Calculated properties

At the r2SCAN level, CaGaH5 (space group P21) (+3% equibiaxial strain in (001)) shows an energy relative to the unstrained cell of 4.443 meV/atom and a mean in-plane stress, positive in tension of 2.152 GPa.